Relaxed structures from a DFT study of Ir on Zn's site in Zn4SeS3 (P-43m)

They can include metastable forms and reference structures, such as a clean host or a free molecule. Learned potentials proposed many of the starting structures, and made any amorphous part.

A periodic cell (IrS18Se6Zn23, charge +1), relaxed in r2SCAN with forces of up to 0.21 eV/Å left:
48
Lattice="-5.4591 -5.4591 5.4591 -5.4591 5.4591 5.4591 -5.4591 0 -10.9182" pbc="T T T"
Zn -6.84 -1.358 -9.478
Zn -7.011 1.326 -6.714
S -8.048 -2.866 -5.576
Se -10.828 -5.319 -5.358
Se -10.902 -0.076 -5.441
Se -5.465 -0.013 -5.438
S -8.25 2.752 -5.404
Zn -6.818 -1.462 -4.066
Ir -9.529 -3.755 -4.034
Zn -9.514 1.343 -4.048
S -10.862 2.751 -2.778
S -8.186 -0.082 -2.746
S -2.706 0 -2.711
S -5.508 2.753 -2.742
S -11.07 -2.837 -2.587
Zn -12.185 1.326 -1.542
Zn -6.846 -4.025 -1.413
Zn -9.508 -1.457 -1.382
Zn -14.96 -1.356 -1.377
Zn -4.038 -1.391 -1.38
Zn -6.872 1.376 -1.415
Zn -9.527 4.116 -1.432
S -8.18 2.772 -0.051
S -8.183 -2.758 0.015
Se -10.88 -0.013 -0.023
Se -5.459 0.008 0.002
Zn -9.532 -4.053 1.431
Zn -12.331 -1.355 1.365
Zn -6.852 -1.399 1.393
Zn -9.471 1.409 1.371
Zn -4.089 1.405 1.435
Zn -6.847 4.061 1.393
S -13.741 0.153 2.608
S -5.457 -2.76 2.706
S -8.171 0.003 2.727
S -10.87 2.717 2.73
S -2.763 -0.028 2.761
S -5.462 2.763 2.781
Zn -9.532 -1.394 4.034
Zn -6.877 -4.018 4.05
Zn -4.068 -1.476 4.051
Zn -6.839 1.375 4.086
Se -10.931 0.003 5.428
S -8.228 -2.749 5.453
S -8.132 2.761 5.474
Zn -6.902 -1.449 6.842
Zn -9.502 1.401 6.821
S -8.183 -0.02 8.16

A periodic cell (IrS18Se6Zn23, charge +1, atomic moments summing to 1.6 μB), relaxed in r2SCAN with forces of up to 0.19 eV/Å left:
48
Lattice="-5.4591 -5.4591 5.4591 -5.4591 5.4591 5.4591 -5.4591 0 -10.9182" pbc="T T T"
Zn -6.857 -1.369 -9.485
Zn -6.942 1.35 -6.787
Se -10.911 -5.344 -5.452
S -8.165 -2.797 -5.518
Se -10.909 -0.026 -5.452
Se -5.478 -0.018 -5.444
S -8.208 2.758 -5.441
Zn -9.508 1.382 -4.061
Ir -9.496 -3.999 -4.039
Zn -6.851 -1.43 -4.035
S -10.888 2.754 -2.752
S -10.98 -2.801 -2.711
S -8.194 -0.032 -2.734
S -2.724 -0.006 -2.733
S -5.47 2.725 -2.728
Zn -12.245 1.355 -1.481
Zn -6.809 -4.033 -1.359
Zn -14.952 -1.365 -1.4
Zn -9.502 -1.43 -1.397
Zn -4.053 -1.39 -1.391
Zn -6.868 1.388 -1.399
Zn -9.523 4.061 -1.371
S -8.189 -2.741 0.005
Se -10.9 -0.015 -0.022
Se -5.463 0.003 -0.001
S -8.183 2.733 -0.001
Zn -9.526 -4.061 1.408
Zn -12.287 -1.402 1.386
Zn -6.866 -1.383 1.392
Zn -9.5 1.39 1.397
Zn -4.089 1.413 1.407
Zn -6.847 4.057 1.399
S -5.461 -2.733 2.699
S -8.18 0.004 2.737
S -2.755 -0.002 2.737
S -10.897 2.721 2.732
S -13.619 0.021 2.75
S -5.453 2.757 2.769
Zn -6.911 -3.998 4.002
Zn -9.531 -1.388 4.045
Zn -4.093 -1.416 4.029
Zn -6.85 1.395 4.073
S -8.22 -2.736 5.448
Se -10.9 -0.001 5.47
S -8.148 2.764 5.466
Zn -6.89 -1.421 6.818
Zn -9.495 1.417 6.841
S -8.172 -0.007 8.167

A periodic cell (IrS18Se6Zn23, charge +3), relaxed in r2SCAN with forces of up to 0.15 eV/Å left:
48
Lattice="-5.4591 -5.4591 5.4591 -5.4591 5.4591 5.4591 -5.4591 0 -10.9182" pbc="T T T"
Zn -6.927 -1.459 -9.449
Zn -6.947 1.29 -6.784
S -8.199 2.72 -5.462
Se -10.868 -5.407 -5.391
S -8.239 -2.786 -5.39
Se -10.913 -0.009 -5.445
Se -5.464 -0.018 -5.443
Ir -9.491 -4.058 -4.025
Zn -6.826 -1.361 -3.959
Zn -9.517 1.37 -4.046
S -10.864 -2.802 -2.775
S -8.195 0.004 -2.711
S -2.728 -0.007 -2.691
S -10.931 2.719 -2.726
S -5.484 2.725 -2.706
Zn -12.271 1.298 -1.476
Zn -4.078 -1.383 -1.374
Zn -6.852 1.392 -1.364
Zn -6.793 -3.971 -1.325
Zn -9.43 -1.38 -1.343
Zn -9.592 3.966 -1.318
S -8.206 -2.757 0.032
Se -10.92 -0.016 -0.01
Se -5.481 -0.016 0.022
S -8.183 2.734 0.006
Zn -12.239 -1.497 1.325
Zn -6.881 -1.392 1.418
Zn -9.497 1.389 1.407
Zn -4.123 1.4 1.409
Zn -6.878 4.072 1.421
Zn -9.529 -4.065 1.452
S -5.47 -2.769 2.716
S -13.697 0.044 2.694
S -8.194 -0.002 2.743
S -2.756 -0.019 2.734
S -10.904 2.721 2.725
S -5.483 2.749 2.762
Zn -6.939 -3.979 4.017
Zn -9.534 -1.383 4.048
Zn -4.18 -1.367 3.985
Zn -4.012 4.003 4.011
Zn -6.873 1.391 4.062
S -8.233 -2.748 5.472
Se -10.946 -0.019 5.452
S -8.171 2.748 5.453
Zn -6.94 -1.359 6.757
Zn -9.534 1.407 6.805
S -8.212 -0.017 8.17

A periodic cell (IrS18Se6Zn23, charge -1, atomic moments summing to 1.6 μB), relaxed in r2SCAN with forces of up to 0.22 eV/Å left:
48
Lattice="-5.4591 -5.4591 5.4591 -5.4591 5.4591 5.4591 -5.4591 0 -10.9182" pbc="T T T"
Zn -6.809 -1.349 -9.546
Zn -9.485 -1.456 -6.868
Zn -6.949 1.369 -6.781
S -8.048 -2.747 -5.594
Se -5.451 -0.01 -5.453
Se -10.858 -5.368 -5.397
Se -10.903 -0.059 -5.45
S -8.228 2.748 -5.42
Zn -6.857 -1.456 -4.084
Zn -9.508 1.373 -4.06
Ir -9.492 -3.682 -4.018
Zn -12.336 -1.443 -4.035
S -10.872 2.741 -2.771
S -8.189 -0.047 -2.735
S -2.726 -0.016 -2.732
S -5.478 2.725 -2.735
S -11.072 -2.738 -2.591
Zn -12.24 1.373 -1.485
Zn -9.481 4.119 -1.452
Zn -6.886 -4.095 -1.425
Zn -9.543 -1.459 -1.41
Zn -4.052 -1.417 -1.4
Zn -15.012 -1.347 -1.351
Zn -6.875 1.377 -1.41
S -8.18 -2.746 0.006
Se -10.9 -0.006 -0.002
Se -5.457 -0.007 -0.001
S -8.189 2.732 -0.015
Zn -9.525 -4.06 1.398
Zn -6.858 -1.414 1.398
Zn -12.355 -1.341 1.422
Zn -9.515 1.397 1.393
Zn -4.057 1.407 1.403
Zn -6.851 4.043 1.394
S -5.47 -2.749 2.722
S -8.18 -0.009 2.735
S -2.746 -0.011 2.716
S -13.688 0.079 2.675
S -10.906 2.709 2.741
S -5.458 2.728 2.748
Zn -6.835 -4.107 4.082
Zn -9.528 -1.416 4.055
Zn -6.835 1.372 4.085
S -8.196 -2.746 5.441
Se -10.914 -0.007 5.455
S -8.166 2.731 5.464
Zn -9.512 1.401 6.858
S -8.202 -0.009 8.176

A periodic cell (IrS18Se6Zn23, charge -3), relaxed in r2SCAN with forces of up to 0.17 eV/Å left:
48
Lattice="-5.4591 -5.4591 5.4591 -5.4591 5.4591 5.4591 -5.4591 0 -10.9182" pbc="T T T"
S -8.128 0.037 -8.229
Zn -6.759 1.462 -6.897
S -8.216 -2.466 -5.485
Se -5.409 0.05 -5.452
S -8.233 2.699 -5.533
Zn -6.832 -1.309 -4.076
Ir -8.891 -4.218 -4.044
Zn -12.214 -1.45 -3.982
Zn -9.538 1.464 -4.011
Zn -12.191 4.033 -4.036
S -10.777 -2.814 -2.792
S -13.664 -0.079 -2.697
S -2.631 0.004 -2.74
S -8.157 0.054 -2.712
S -11.055 2.56 -2.672
Zn -7.366 -3.672 -2.154
Zn -9.49 -1.449 -1.452
Zn -3.971 -1.381 -1.402
Zn -6.78 1.464 -1.437
Zn -9.712 3.803 -1.315
Zn -12.842 1.026 -0.771
S -8.11 -2.748 -0.053
Se -10.787 -0.066 0.014
Se -16.278 0.001 0.048
Se -5.412 -0.009 -0.015
S -8.164 2.635 0.067
Zn -12.864 -0.882 1.032
Zn -6.802 4.109 1.279
Zn -9.44 -4.026 1.415
Zn -6.815 -1.443 1.355
Zn -4.005 1.4 1.369
Zn -9.48 1.332 1.463
S -5.505 2.674 2.649
S -10.835 -2.753 2.709
S -5.415 -2.749 2.712
S -10.794 2.816 2.678
S -8.133 -0.079 2.754
S -13.665 -0.402 3.057
Zn -4.067 -1.317 3.983
Zn -4.182 3.995 4.008
Zn -6.77 -4.098 4.121
Zn -9.56 -1.443 4.095
Zn -6.876 1.388 4.059
Se -10.924 0.075 5.361
S -8.128 -2.722 5.474
Se -5.466 0.027 5.463
S -8.156 2.73 5.477
Zn -9.5 1.305 6.831

A periodic cell (IrS18Se6Zn23, charge -2, atomic moments summing to 0.8 μB), relaxed in r2SCAN with forces of up to 0.19 eV/Å left:
48
Lattice="-5.4591 -5.4591 5.4591 -5.4591 5.4591 5.4591 -5.4591 0 -10.9182" pbc="T T T"
Zn -6.799 -1.299 -9.556
Zn -6.943 1.284 -6.714
S -8.025 -2.79 -5.722
Se -10.817 -5.311 -5.37
Se -10.897 -0.064 -5.436
S -8.235 2.769 -5.444
Se -5.559 -0.117 -5.333
Zn -9.51 1.432 -4.061
Zn -4.137 1.376 -4.109
Ir -9.302 -3.403 -3.846
Zn -7.248 -1.759 -3.787
S -10.888 2.773 -2.782
S -2.748 0.005 -2.726
S -8.149 0.149 -2.699
S -11.183 -2.785 -2.574
Zn -9.248 -1.753 -1.798
Zn -12.161 1.289 -1.493
Zn -4.055 -1.412 -1.401
Zn -15.019 -1.313 -1.353
Zn -6.84 1.5 -1.388
Zn -9.55 4.193 -1.424
Se -10.789 -0.107 -0.096
S -8.158 -2.786 0.029
Se -5.469 0.012 -0.006
S -8.203 2.788 -0.001
Zn -9.562 1.386 1.326
Zn -6.882 -1.404 1.387
Zn -12.35 -1.265 1.36
Zn -4.063 1.417 1.407
Zn -6.876 4.058 1.421
S -10.923 -2.668 2.699
S -5.491 -2.738 2.704
S -8.175 0.023 2.721
S -2.785 -0.016 2.717
S -13.687 0.106 2.69
S -10.877 2.674 2.774
S -5.466 2.738 2.758
Zn -4.044 -1.479 4.042
Zn -9.503 -1.399 4.029
Zn -6.823 -4.123 4.083
Zn -12.31 1.329 4.067
Zn -6.832 1.369 4.098
S -8.206 -2.751 5.416
Se -10.883 -0.037 5.485
S -8.157 2.748 5.472
Zn -6.886 -1.478 6.871
Zn -9.505 1.42 6.864
S -8.196 -0.015 8.14

A periodic cell (IrS18Se6Zn23, atomic moments summing to 2.4 μB), relaxed in r2SCAN with forces of up to 0.27 eV/Å left:
48
Lattice="-5.4591 -5.4591 5.4591 -5.4591 5.4591 5.4591 -5.4591 0 -10.9182" pbc="T T T"
Zn -6.873 1.395 -6.854
S -8.158 -2.695 -5.486
Se -5.449 0.007 -5.469
S -8.19 2.733 -5.46
Zn -6.84 -1.391 -4.06
Zn -9.513 1.398 -4.061
Ir -9.486 -4.026 -4.029
S -10.946 -2.699 -2.702
S -13.652 0.001 -2.722
S -8.185 -0.004 -2.734
S -2.727 -0.007 -2.732
S -10.912 2.731 -2.737
S -5.45 2.719 -2.727
Zn -6.854 -4.056 -1.394
Zn -9.515 -1.392 -1.391
Zn -4.061 -1.4 -1.4
Zn -12.309 1.403 -1.411
Zn -6.861 1.399 -1.402
Zn -9.519 4.042 -1.39
S -8.186 -2.729 0
Se -10.922 0.006 0.004
Se -5.459 0.003 -0.002
S -8.182 2.723 0.006
Zn -9.51 -4.061 1.398
Zn -12.302 -1.417 1.395
Zn -6.857 -1.4 1.398
Zn -9.517 1.399 1.403
Zn -4.059 1.401 1.398
Zn -6.852 4.058 1.397
S -5.459 -2.729 2.727
S -8.188 -0.004 2.729
S -2.725 -0.002 2.718
S -10.916 2.727 2.731
S -5.463 2.723 2.727
S -13.619 -0.032 2.753
Zn -4.063 -1.389 4.045
Zn -6.867 -4.053 4.05
Zn -9.52 -1.4 4.06
Zn -6.862 1.399 4.061
Zn -4.064 4.052 4.055
Se -5.475 5.447 5.44
S -8.192 -2.731 5.456
Se -10.912 0.001 5.462
Se -5.459 0 5.46
S -8.193 2.727 5.456
Zn -6.875 -1.392 6.855
Zn -9.517 1.401 6.863
Zn -6.859 4.051 6.854

A periodic cell (IrS18Se6Zn23, charge +2, atomic moments summing to 0.8 μB), relaxed in r2SCAN with forces of up to 0.19 eV/Å left:
48
Lattice="-5.4591 -5.4591 5.4591 -5.4591 5.4591 5.4591 -5.4591 0 -10.9182" pbc="T T T"
Zn -6.906 -1.416 -9.449
Zn -6.975 1.308 -6.758
S -8.143 -2.824 -5.465
Se -10.869 -5.391 -5.378
Se -10.924 -0.037 -5.438
Se -5.465 -0.018 -5.447
S -8.226 2.729 -5.434
Ir -9.518 -3.949 -4.024
Zn -6.811 -1.41 -3.999
Zn -9.522 1.356 -4.043
S -10.982 -2.81 -2.679
S -8.198 -0.047 -2.729
S -2.72 -0.007 -2.695
S -10.907 2.732 -2.742
S -5.493 2.73 -2.722
Zn -12.244 1.318 -1.485
Zn -6.812 -3.998 -1.367
Zn -14.947 -1.414 -1.417
Zn -9.471 -1.42 -1.354
Zn -4.067 -1.384 -1.368
Zn -6.874 1.382 -1.397
Zn -9.551 4.042 -1.38
S -8.197 -2.767 0.025
Se -10.906 -0.021 -0.013
Se -5.486 -0.005 0.014
S -8.189 2.745 -0.021
Zn -9.532 -4.069 1.444
Zn -12.282 -1.44 1.352
Zn -6.876 -1.402 1.41
Zn -9.492 1.39 1.392
Zn -4.114 1.39 1.425
Zn -6.873 4.059 1.41
S -5.474 -2.768 2.72
S -8.192 -0.007 2.737
S -13.69 0.083 2.653
S -10.88 2.717 2.734
S -2.775 -0.031 2.765
S -5.478 2.751 2.769
Zn -6.915 -4.003 4.044
Zn -9.541 -1.394 4.048
Zn -4.143 -1.428 4.039
Zn -6.87 1.383 4.068
Se -10.945 -0.013 5.447
S -8.238 -2.751 5.471
S -8.162 2.751 5.467
Zn -6.934 -1.398 6.805
Zn -9.53 1.405 6.818
S -8.204 -0.009 8.173

A periodic cell (IrS18Se6Zn23, charge -2, atomic moments summing to 0.8 μB), relaxed in r2SCAN with forces of up to 0.22 eV/Å left:
48
Lattice="-5.4591 -5.4591 5.4591 -5.4591 5.4591 5.4591 -5.4591 0 -10.9182" pbc="T T T"
Zn -9.519 -1.516 -6.822
Zn -7.055 1.328 -6.775
S -8.07 -2.765 -5.526
Se -5.464 -0.001 -5.5
Se -10.893 -5.338 -5.39
S -8.301 2.765 -5.435
Zn -6.868 -1.43 -4.095
Zn -9.572 1.407 -4.063
Ir -9.499 -3.545 -3.837
S -2.764 -0.013 -2.77
S -8.123 0.094 -2.798
S -10.943 2.747 -2.759
S -11.295 -2.732 -2.584
Zn -9.122 -1.899 -2.006
Zn -6.895 -4.099 -1.464
Zn -9.494 4.136 -1.514
Zn -4.073 -1.427 -1.439
Zn -12.248 1.327 -1.401
Zn -6.855 1.468 -1.444
Se -10.791 -0.125 -0.156
S -8.144 -2.748 -0.002
Se -5.476 0.008 -0.049
S -8.219 2.749 -0.044
Zn -9.542 -4.04 1.338
Zn -12.331 -1.271 1.306
Zn -9.592 1.344 1.287
Zn -6.867 -1.39 1.376
Zn -1.377 -1.331 1.357
Zn -4.092 1.4 1.393
Zn -6.888 4.05 1.358
S -13.682 0.086 2.628
S -10.931 -2.689 2.657
S -5.509 -2.748 2.713
S -2.836 -0.061 2.718
S -8.202 0.01 2.697
S -10.902 2.697 2.696
S -5.501 2.732 2.721
Zn -9.543 -1.404 4.002
Zn -6.871 -4.129 4.064
Zn -6.873 1.373 4.062
Zn -4.164 4.138 4.093
S -8.256 -2.752 5.397
Se -10.919 -0.008 5.433
S -8.197 2.737 5.445
Se -5.488 -0.057 5.458
Zn -6.96 -1.435 6.851
Zn -9.542 1.414 6.851
S -8.252 0.016 8.169

A periodic cell (IrS18Se6Zn23, charge -2, atomic moments summing to 0.8 μB), relaxed in r2SCAN with forces of up to 0.21 eV/Å left:
48
Lattice="-5.4591 -5.4591 5.4591 -5.4591 5.4591 5.4591 -5.4591 0 -10.9182" pbc="T T T"
Zn -6.775 -1.282 -9.575
Zn -6.74 1.414 -6.852
S -8.193 -2.528 -5.801
S -8.181 2.764 -5.501
Se -10.801 -5.312 -5.407
Se -5.614 -0.068 -5.311
Zn -9.494 1.44 -4.096
Zn -4.144 1.386 -4.116
Ir -8.986 -3.778 -3.98
Zn -12.247 -1.447 -4.049
Zn -7.363 -1.895 -3.655
S -10.834 -2.746 -2.762
S -10.916 2.75 -2.777
S -8.247 0.073 -2.663
S -2.729 0.058 -2.743
Zn -7.003 -3.973 -1.5
Zn -12.364 1.437 -1.475
Zn -9.628 -1.347 -1.387
Zn -4.012 -1.335 -1.373
Zn -6.876 1.459 -1.401
Zn -9.658 4.082 -1.275
S -8.26 -2.675 0.011
Se -11.007 0.068 0.037
Se -5.469 0.051 -0.003
S -8.2 2.746 0.043
Zn -6.903 -1.37 1.363
Zn -12.434 -1.333 1.445
Zn -9.548 1.428 1.414
Zn -4.054 1.501 1.353
Zn -6.86 4.113 1.389
S -5.493 -2.692 2.647
S -2.701 0.131 2.632
S -10.94 -2.682 2.722
S -8.194 0.032 2.723
S -5.468 2.779 2.725
S -10.827 2.756 2.818
S -13.733 -0.079 2.884
Zn -4.107 -1.254 3.866
Zn -6.798 -4.069 4.068
Zn -9.551 -1.35 4.052
Zn -6.869 1.444 4.057
S -8.174 -2.678 5.399
Se -5.461 0.032 5.427
Se -10.954 0.063 5.428
S -8.156 2.78 5.48
Zn -9.514 1.413 6.833
S -8.182 -0.018 8.122
Zn -9.553 -1.314 9.548

A periodic cell (IrS18Se6Zn23, charge -3), relaxed in r2SCAN with forces of up to 0.15 eV/Å left:
48
Lattice="-5.4591 -5.4591 5.4591 -5.4591 5.4591 5.4591 -5.4591 0 -10.9182" pbc="T T T"
S -8.079 0.061 -8.209
Zn -6.676 1.43 -6.792
S -8.155 -2.724 -5.738
S -8.133 2.801 -5.491
Se -10.822 -0.006 -5.439
Se -5.598 -0.099 -5.248
Zn -9.379 1.445 -4.061
Zn -12.17 4.14 -4.089
Zn -12.187 -1.488 -4.008
Zn -4.076 1.349 -4.024
Ir -8.849 -4.021 -3.898
Zn -7.227 -1.903 -3.791
S -13.594 -0.063 -2.778
S -10.859 2.711 -2.768
S -10.788 -2.781 -2.726
S -8.155 0.006 -2.676
S -2.598 0.014 -2.72
Zn -7.256 -3.74 -1.867
Zn -12.25 1.371 -1.482
Zn -6.748 1.451 -1.45
Zn -9.529 -1.413 -1.378
Zn -3.908 -1.368 -1.374
Zn -9.682 3.953 -1.148
S -8.186 -2.729 0.046
Se -5.38 -0.001 0.007
Se -10.827 0.055 0.011
Se -16.177 0.101 0.078
S -8.115 2.644 0.076
Zn -12.953 -0.58 0.971
Zn -6.769 4.103 1.32
Zn -6.815 -1.425 1.367
Zn -3.966 1.414 1.389
Zn -9.423 1.359 1.491
S -10.835 -2.723 2.718
S -5.397 -2.729 2.675
S -5.425 2.718 2.696
S -8.089 -0.057 2.784
S -10.701 2.744 2.803
S -13.662 -0.304 3.13
Zn -4.004 -1.345 3.961
Zn -4.083 4.068 4.05
Zn -6.715 -4.076 4.099
Zn -9.534 -1.439 4.09
Zn -6.779 1.38 4.081
Se -10.896 0.07 5.389
S -8.099 -2.732 5.454
S -8.066 2.739 5.495
Zn -9.464 1.339 6.816

A periodic cell (IrS36Se12Zn47, charge +1, atomic moments summing to 1.6 μB), relaxed in r2SCAN:
96
Lattice="5.4591 10.9182 5.4591 5.4591 5.4591 -10.9182 -5.4591 10.9182 -5.4591" pbc="T T T"
S 0.009 13.663 -13.648
S 2.734 16.401 -13.642
S 2.729 21.809 -13.644
Zn 4.061 12.287 -12.314
Zn 1.397 14.971 -12.29
Zn 4.062 23.223 -12.312
Se 5.464 10.889 -10.911
S 2.744 13.639 -10.921
Se 0 16.37 -10.899
Se 5.473 16.369 -10.902
S 2.737 19.098 -10.905
Se 5.467 21.84 -10.909
Zn 4.026 9.509 -9.535
Zn 1.407 12.307 -9.532
Zn -1.418 14.961 -9.529
Zn 4.065 14.972 -9.513
Zn 1.404 17.774 -9.501
Zn 4.061 20.449 -9.514
Zn 6.868 23.238 -9.507
S 5.404 8.124 -8.168
S 2.726 10.906 -8.19
S 5.464 13.635 -8.19
S 0.016 13.655 -8.21
S 2.725 16.366 -8.187
S 8.194 16.37 -8.182
S 5.45 19.104 -8.195
S 2.722 21.839 -8.192
Zn 1.387 9.502 -6.874
Zn -1.329 12.261 -6.932
Zn 4.056 12.308 -6.867
Zn 1.4 14.979 -6.852
Zn 6.844 14.975 -6.861
Zn 4.043 17.778 -6.871
Zn 9.471 17.834 -6.904
Zn 1.392 20.43 -6.868
Zn 6.834 20.443 -6.874
Zn 4.05 23.239 -6.875
Zn 3.983 6.802 -6.786
Zn 6.871 9.494 -6.84
S -2.734 8.203 -5.45
Se 0.017 10.911 -5.456
Se 5.468 10.914 -5.469
S -2.71 13.584 -5.512
S 2.729 13.64 -5.465
S 8.217 13.679 -5.458
Se 5.438 16.374 -5.468
S 2.713 19.097 -5.463
S 8.156 19.111 -5.467
Se 5.448 21.845 -5.468
S 2.706 8.196 -5.441
Se -0.012 16.372 -5.447
Zn 1.382 6.847 -4.051
Zn -1.377 9.511 -4.062
Zn 4.065 9.52 -4.058
Zn 1.416 12.315 -4.054
Zn 6.876 12.327 -4.063
Zn 4.049 14.97 -4.067
Zn 6.823 17.772 -4.072
Zn 4.054 20.425 -4.086
Ir -4.044 12.4 -4.043
Zn -1.381 14.954 -4.039
Zn 9.52 15.001 -4.022
Zn 1.393 17.787 -4.04
S 2.727 21.838 -2.76
S 2.726 5.448 -2.732
S -0.007 8.179 -2.715
S 5.452 8.181 -2.728
S 2.728 10.906 -2.731
S 0.015 13.64 -2.718
S 5.453 13.638 -2.744
S 2.726 16.381 -2.737
S 8.158 16.378 -2.73
S -0.003 19.137 -2.7
S 5.442 19.105 -2.739
Zn 1.382 4.05 -1.431
Zn 4.051 6.849 -1.4
Zn 1.399 9.511 -1.395
Zn -1.367 12.329 -1.366
Zn 4.045 12.318 -1.414
Zn 1.407 14.993 -1.394
Zn 6.831 14.966 -1.404
Zn 4.043 17.781 -1.408
Zn 1.434 20.46 -1.399
Se 0.021 0.118 0.021
S 2.725 8.177 0.006
Se 5.448 10.914 -0.021
S 2.722 13.646 -0.007
S 8.179 13.646 -0.017
Se 5.447 16.385 -0.011
Zn 1.402 6.841 1.403
Zn 4.055 9.516 1.386
Zn 1.408 12.324 1.41
Zn 6.844 12.314 1.364
Zn 4.044 14.982 1.377
S 5.451 13.651 2.7
S 2.727 16.369 2.728

A periodic cell (IrS36Se12Zn47, charge +3), relaxed in r2SCAN:
96
Lattice="5.4591 10.9182 5.4591 5.4591 5.4591 -10.9182 -5.4591 10.9182 -5.4591" pbc="T T T"
Zn 1.319 14.891 -12.251
S 2.74 13.65 -10.923
Se 0.011 16.384 -10.911
S 2.735 19.096 -10.904
Zn 3.99 9.563 -9.609
Zn 1.402 12.295 -9.524
Zn -1.412 14.956 -9.53
Zn 4.063 14.99 -9.505
Zn 1.409 17.775 -9.489
Zn 4.084 20.43 -9.495
S 5.513 8.135 -8.217
S 2.748 10.901 -8.183
S 0.003 13.653 -8.188
S 5.47 13.655 -8.196
S 2.724 16.368 -8.185
S -0.003 19.093 -8.194
S 5.464 19.083 -8.185
S 2.734 21.824 -8.199
S 5.47 24.536 -8.197
Zn -1.33 12.226 -6.954
Zn 1.395 9.5 -6.877
Zn 4.081 12.33 -6.871
Zn 6.852 14.983 -6.859
Zn 4.049 17.768 -6.858
Zn 1.393 20.428 -6.875
Zn 6.847 20.426 -6.881
Zn 4.051 23.196 -6.853
Zn 3.971 6.766 -6.797
Zn 6.946 9.564 -6.805
Zn 1.421 14.975 -6.845
S 2.736 8.192 -5.465
Se 0.013 10.925 -5.455
Se 5.468 10.91 -5.479
S 2.736 13.63 -5.472
S 8.218 13.671 -5.464
Se -0.008 16.37 -5.46
Se 5.448 16.367 -5.47
S 2.712 19.095 -5.467
S 8.18 19.083 -5.46
Se 5.469 21.822 -5.459
S 2.74 24.562 -5.477
Se -5.377 10.969 -5.39
S -2.748 13.6 -5.419
Zn 1.4 6.834 -4.067
Zn -1.331 9.431 -4.148
Zn 4.082 9.515 -4.055
Zn 1.438 12.315 -4.056
Zn 6.88 12.315 -4.058
Zn 4.055 14.966 -4.076
Zn 6.815 17.764 -4.072
Zn 4.064 20.401 -4.09
Ir -4.03 12.378 -4.044
Zn 9.482 14.921 -3.98
Zn -1.336 15.025 -3.984
Zn 1.411 17.774 -4.045
S -2.798 10.986 -2.803
S 5.46 13.636 -2.756
S 2.726 21.831 -2.758
S 2.748 5.447 -2.722
S 0.001 8.19 -2.728
S 2.742 10.905 -2.745
S 0.023 13.638 -2.733
S -2.719 16.391 -2.728
S 2.731 16.362 -2.734
S 8.172 16.374 -2.747
S 0.001 19.128 -2.712
S 5.454 19.102 -2.73
Zn 1.322 4.109 -1.483
Zn 1.486 20.38 -1.454
Zn -1.409 6.847 -1.416
Zn 4.064 6.874 -1.388
Zn 1.422 9.527 -1.406
Zn 4.071 12.306 -1.423
Zn 6.84 14.945 -1.41
Zn 1.433 14.971 -1.382
Zn 4.075 17.74 -1.422
Zn -1.374 17.782 -1.38
Zn -1.337 12.388 -1.346
Se 0.018 5.465 0.008
S 2.731 8.193 0
Se -0.004 10.902 -0.014
Se 5.458 10.906 -0.02
S 2.743 13.623 -0.006
Se 0.001 16.354 -0.007
Se 5.467 16.361 -0.003
S 2.728 19.077 -0.004
Zn 6.861 12.301 1.345
Zn 1.414 6.882 1.407
Zn 4.065 9.522 1.383
Zn 1.41 12.316 1.402
Zn 4.047 14.966 1.379
Zn 1.401 17.727 1.39
S 2.753 10.908 2.745
S 5.472 13.624 2.708
S 2.74 16.36 2.73
Zn 4.017 12.377 4.003
